Simulation summary

orthorhombic ScSbO4 (#65), +1.6% strain along [010], no Poisson relaxation by DFT (r2SCAN) → energy relative to the unstrained structure 2.629 meV per atom, uniaxial stress (tension positive) 4.780 GPa